{"compound": "Au₄LaSr", "space_group": "No. 65", "method": "PBEsol", "density of states within about 0.4 eV of the Fermi level [states/eV per atom]": 0.575, "highest zone-centre vibration of the computed cell [cm⁻¹]": 137.8}
{"compound": "GaInSb₂P₄", "space_group": "No. 38", "method": "LAK", "density of states within about 0.4 eV of the Fermi level [states/eV per atom]": 0.237}
{"compound": "Bi₄ZrHf₃Y₄", "space_group": "No. 12", "method": "r2SCAN", "density of states within about 0.4 eV of the Fermi level [states/eV per atom]": 0.898}
{"compound": "AuPd₃", "space_group": "No. 166", "method": "N12", "density of states within about 0.4 eV of the Fermi level [states/eV per atom]": 1.399}
{"compound": "TaAsSe", "space_group": "No. 57", "method": "HISS", "density of states within about 0.4 eV of the Fermi level [states/eV per atom]": 0.358}
{"compound": "Mg7ZnSn4", "space_group": "P-43m", "method": "LDA", "density of states within about 0.4 eV of the Fermi level [states/eV per atom]": 0.140}
{"compound": "Sc2ZrInN", "space_group": "P4/mmm", "method": "HSE06", "density of states within about 0.4 eV of the Fermi level [states/eV per atom]": 0.428, "highest zone-centre vibration of the computed cell [cm⁻¹]": 513.9}
{"compound": "BiSn₄In₄Sb₃", "space_group": "No. 215", "method": "PBEsol", "remark": "doubtful", "density of states within about 0.4 eV of the Fermi level [states/eV per atom]": 0.485}